Calculated properties

When neutral antisite Sn on the Nb sublattice (14-fold site) in tetragonal Nb4Sn3 (space group I4/mmm) (35-atom cell) is calculated with r2SCAN+SOC, the density of states within about 0.4 eV of the Fermi energy is 0.502 states/eV per atom.

When a substitutional S impurity at the N site (site 2 of 6) in rhombohedral Hf4Ti3CN6 (space group R3m) (16.7% S) is calculated with DFT-HSE06, the density of states within about 0.4 eV of the Fermi energy is 0.310 states/eV per atom.